With MS-PBEl, we obtain for cubic Ni11Si5 (nickel silicide) (space group Pm-3m) (remark: doubtful: it includes the strain energy of another functional's geometry) a formation energy from the elements of -0.38 eV/atom.